First-principles data

| formula | space group | case | method | remark | result | experimental value |
|---|---|---|---|---|---|---|
| GeS2 | I-42d | - | DFT-HSE06 | - | theoretical minimum direct band gap 3.85 eV; theoretical band gap with SOC 3.69 eV | GeS2 (amorphous): optical gap 3.15 eV |
| Mg3ZnSe4 | I-42m | - | DFT-r2SCAN | - | volume per atom 25 Å3/atom | - |
| ScMn2Ga5 | I4/mmm | - | DFT-r2SCAN | - | shear modulus 64 GPa; Young's modulus E 154 GPa | - |
| Bi4RhGe5O18 | P1 | - | DFT-r2SCAN | - | volume per atom 15 Å3/atom | - |
| Ni4Ge3Si (10-2) surface | P21/m | no spin | DFT-r2SCAN | - | vacuum work function 5.0 eV | - |
| YRhGa | Pnma | - | DFT-r2SCAN | - | volume per atom 19 Å3/atom | - |
| Ba3Pt4As4 | Immm | neutral Va_{Ba} center | DFT-r2SCAN | - | ΔM_tot per vacancy 0.00 μB | - |
| BaMg11Hg | C2/m | - | r2SCAN+rVV10 | - | volume per atom 25 Å3/atom | - |
| A15 Nb3Si (211) surface | Pm-3n | - | RPBE | - | Ead of O using RPBE -2.518 eV | - |
| monoclinic AgO (011) surface | - | - | DFT-r2SCAN | - | surface energy 1.0 J m-2 | - |
| Pr2ErSi2 | P4/mbm | (301) surface | DFT-r2SCAN | - | surface energy 1.2 J m-2 | - |
| La2BiO5 | P21/c | - | DFT-HSE06 | - | volume per atom 16 Å3/atom | - |
| Sr3PbCl8 | I4/mmm | - | DFT-r2SCAN | - | volume per atom 29 Å3/atom | - |
| RbBS2 (0001) surface | R-3c | - | DFT-r2SCAN | - | surface energy 0.2 J m-2 | - |
| MoRu2 (001) surface | Cmcm | - | DFT-r2SCAN | - | vacuum work function 4.6 eV | - |
| Cu2MgSnTe4 | I-42m | - | r2SCAN+rVV10 | - | volume per atom 30 Å3/atom | - |
| Ba3Si4P6 | P21/m | - | DFT-HSE06 | - | theoretical minimum direct band gap 1.08 eV; theoretical band gap with SOC 1.08 eV | - |
| Au2SnTeS2 (130) surface | Imm2 | - | r2SCAN+rVV10 | perhaps lowered by a distortion | surface energy 0.3 J m-2 | - |
| RbLuZnS3 | Cmcm | - | r2SCAN+rVV10 | - | crystal density 4.80 g/cm³; energy above the lowest-energy combination of other phases 2 meV/atom; cohesive energy Ec 4.46 eV atom⁻¹ | - |
| K3BiTe3 | P213 | - | DFT-r2SCAN | - | total magnetic moment per atom 0.0 μB per atom | - |
| Y4ZrSi3 | P-31m | - | DFT-r2SCAN | - | elongation of the equilibrium morphology 1; flatness of the Wulff construction 1.16; fraction of the Wulff shape covered by the predominant {hkl} family 20 %; Wulff-averaged surface energy 1.35 J m-2; nanoparticle formation energy (size 5 nm) -0.523 eV atom⁻¹; equilibrium morphology sphericity 0.97 | - |
| RbW31 | Fm-3m | no spin | DFT-r2SCAN | - | crystal density 18.61 g/cm³; cohesive energy Ec 7.43 eV atom⁻¹; density of states at the Fermi level 0.584 per eV per atom | - |
| Ni2CrS4 (110) surface | Imma | - | DFT-r2SCAN | - | Ead (intact CH4, r2SCAN) -0.10 eV | - |
| Pd3Te4 (20-1) surface | C2/m | - | RPA, on RPBE's structures | - | E_ads^RPA(CO) -0.03 eV | - |
| ZrNb3C4 | R-3m | - | r2SCAN+rVV10 | - | E_form -0.8 eV atom⁻¹ | - |
| CdZn4S5 | R3m | - | r2SCAN+rVV10 | - | total magnetic moment per atom 0.0 μB per atom | - |
| Cs4Ge3I10 | I4/mmm | - | r2SCAN+rVV10 | - | crystal density 4.60 g/cm³; energy above the lowest-energy combination of other phases 8 meV/atom; cohesive energy Ec 2.78 eV atom⁻¹ | - |
| Hg16Cd15PdO16Se16 | P1 | - | DFT-r2SCAN | the magnetic order is undecided | total magnetic moment per atom 0.0 μB per atom | - |
| Al16Si8Se7S | I-4 | - | r2SCANh | - | theoretical band gap with SOC 1.87 eV; crystal density 2.79 g/cm³; energy above the lowest-energy combination of other phases 71 meV/atom | - |
| SrMnSi2 | Cmcm | - | DFT-r2SCAN | - | volume per atom 20 Å3/atom | - |
| HgCd4Ga2Se8 | P2 | - | r2SCAN+rVV10 | - | E_form -0.6 eV atom⁻¹ | - |
| NiCu3 (111) surface | Pm-3m | - | RPBE | - | Ead of H using RPBE -0.32 eV; OH adsorption energy using the revised PBE functional of Hammer, Hansen and Nørskov 0.35 eV; energy of adsorption of H minus that of OH using the Hammer–Hansen–Nørskov revised PBE (RPBE) functional -0.67 eV | - |